Computed values

Cs₂RbHfF₇ (P4/mbm, #127) by r2SCAN -> magnetic moment per atom 0.00 μB/atom